{"compound": "orthorhombic Ga3AlP4", "space_group": "Pmm2", "system": "+3.38% shear strain between [100] and [010]", "method": "PW91", "energy relative to the unstrained cell [meV/atom]": 2.594, "shear stress [GPa]": 1.163}
{"compound": "rhombohedral CdSnO3 (cadmium metastannate)", "space_group": "R32", "method": "CHGNet 0.3.0 (machine-learned potential)", "volume [Å³/atom]": 13.5}
{"compound": "monoclinic hafnium oxide", "space_group": "P21/c", "system": "+2.4% biaxial strain in the (001) plane", "method": "PBEsol", "mean electron effective mass [m_e]": 1.35}
{"compound": "hexagonal InBiO2", "space_group": "P63/mmc", "method": "PBE", "volume [Å³/atom]": 19.7}
{"compound": "orthorhombic ZrSi2CGe2", "space_group": "Imm2", "method": "SevenNet-l3i5 (machine-learned potential)", "shear modulus (Hill average) [GPa]": 9.03, "Young's modulus (Hill average) [GPa]": 26.05, "Poisson's ratio (Hill average)": 0.442, "longitudinal speed of sound in a polycrystal [km/s]": 4.416, "transverse speed of sound in a polycrystal [km/s]": 1.420, "elastic Debye temperature [K]": 180.9}
{"compound": "rhombohedral KTiS2", "space_group": "R-3m", "method": "SCAN", "net magnetic moment [μB/atom]": 0.25}
{"compound": "tetragonal TaWCu6", "space_group": "P4/mmm", "method": "PET-OMat-S (machine-learned potential)", "remark": "without LO-TO splitting", "highest zone-center phonon frequency [cm-1]": 245}
{"compound": "orthorhombic ZnInAlO4", "space_group": "Imma", "system": "+1.12% shear strain between [100] and [001]", "method": "PBE", "calculated smallest direct gap [eV]": 1.999}
{"compound": "W2Mo2SeTe7", "space_group": "P3m1", "system": "+2.4% shear strain between [1-100] and [0001]", "method": "rev-vdW-DF2", "mean distance to the nearest neighbour [Å]": 2.708, "shortest distance from Te to its first shell of neighbours [Å]": 2.729, "longest distance from Te to its first shell of neighbours [Å]": 2.748}
{"compound": "tetragonal LiLaHfZrO6", "space_group": "I-4", "method": "r2SCAN", "volume [Å³/atom]": 13.2}
{"compound": "cubic calcium stannate", "method": "CHGNet 0.3.0 (machine-learned potential)", "longitudinal speed of sound in a polycrystal [km/s]": 7.399, "transverse speed of sound in a polycrystal [km/s]": 3.716, "elastic Debye temperature [K]": 521.7, "observed": "CaSnO3 (orthorhombic, Pnma): longitudinal speed of sound 6.97 km/s (polycrystal); CaSnO3 (perovskite structure, Pnma): transverse speed of sound 3.87 km/s (polycrystal)"}
{"compound": "zinc-blende AlP", "space_group": "F-43m", "system": "-0.8% biaxial strain in the (110) plane", "method": "MACE-MPA-0 (machine-learned potential)", "volume [Å³/atom]": 20.5}
{"compound": "NiBi", "space_group": "P63/mmc", "system": "on the lattice of NiSb", "method": "TPSS", "density of states within about 0.2 eV of the Fermi level [states/eV per atom]": 0.519, "mean Fermi velocity [10⁵ m/s]": 7.076, "largest spin moment on one atom [μB]": 0.000}
{"compound": "trigonal YScInN3", "space_group": "P3m1", "system": "-1.5% biaxial strain in the (0001) plane", "method": "HSE06", "calculated smallest direct gap [eV]": 3.071}
{"compound": "HgZn3S3Te", "space_group": "Cm", "system": "+0.75% uniaxial strain along [001]", "method": "PBEsol", "volume [Å³/atom]": 22.7}
{"compound": "trigonal MgZn5O6", "space_group": "P3m1", "system": "+1.5% uniaxial strain along [1-100]", "method": "PBEsol", "lattice constant a [Å]": 3.278, "lattice constant c [Å]": 15.52, "density [g/cm³]": 5.198, "mean distance to the nearest neighbour [Å]": 1.976, "shortest distance from O to its first shell of neighbours [Å]": 1.964, "longest distance from O to its first shell of neighbours [Å]": 1.987}
{"compound": "cubic TiMoCoAl", "space_group": "F-43m", "method": "PET-OMat-S (machine-learned potential)", "shear modulus (Hill average) [GPa]": 35.42, "Young's modulus (Hill average) [GPa]": 98.71, "elastic constant C11 [GPa]": 182.0, "elastic constant C12 [GPa]": 140.8, "elastic constant C44 [GPa]": 50.84, "Poisson's ratio (Hill average)": 0.394}
{"compound": "monoclinic Bi5Sb3Se12", "space_group": "Pm", "system": "+5.4% shear strain between [100] and [010]", "method": "r²SCAN+D3(BJ)", "mean distance to the nearest neighbour [Å]": 2.720, "shortest distance from Se to its first shell of neighbours [Å]": 2.614, "longest distance from Se to its first shell of neighbours [Å]": 3.304}
{"compound": "CsBa2", "space_group": "P63/mmc", "method": "LDA", "remark": "doubtful", "mean distance to the nearest neighbour [Å]": 4.378, "lattice constant a [Å]": 8.319, "mean distance from the Ba site to its 6 nearest neighbours [Å]": 4.154}
{"compound": "HfVGa4", "space_group": "Pmmm", "method": "PBE", "formation energy [eV/atom]": -0.13}
{"compound": "MgBe2Zn3Se6", "space_group": "P31m", "method": "LDA", "formation energy [eV/atom]": -0.79}
{"compound": "trigonal CdSiMoO6", "space_group": "P312", "method": "TPSS", "mean electron effective mass [m_e]": 1.17}
{"compound": "antifluorite sodium telluride", "system": "+2.4% uniaxial strain along [111]", "method": "MACE-MPA-0+D3(BJ) (machine-learned potential)", "energy relative to the unstrained cell [meV/atom]": 1.791, "uniaxial stress, positive in tension [GPa]": 0.789}
{"compound": "orthorhombic Ta2NbWMo2", "space_group": "Cmm2", "method": "r2SCAN", "longest distance from Nb to its first shell of neighbours [Å]": 2.817}